Crystal & Space group & Case & Theory & Substitution energy [eV] \\
\hline
Y2PtZn5 & P21/m & Ga atom occupying a Zn lattice site (GaZn) (9-fold site), 1 in every 20 substituted & SevenNet-l3i5 (machine-learned potential) & -0.38 \\